compound	method	remark	work of separation [J m⁻²]
orthorhombic BiGaO₃(010) covered by orthorhombic RuB₂(001)	r2SCAN+rVV10	this method failed a lab check: work of separation	0.98